Calculated properties

r2SCAN+U predicts that CaV2O5 [Cmcm] has a mean Bader charge (Ca) of 1.62 e, a mean Bader charge (V) of 2.12 e and a mean Bader charge (O) of -1.17 e.
r2SCAN meta-GGA gives CuAu12Zn7 [R-3] an energy of formation of -0.13 eV per atom.
r2SCAN meta-GGA predicts that YCuGe3 [P2/m] has an electrons per atom (filled shells, Ge 4p) of 2.9 and a band centre from the Fermi level (filled shells, Ge 4p) of -3.84 eV.
r2SCAN+U gives La3MnO6 [Cmc2_1] a site moments (Mn) of 3.17 μB.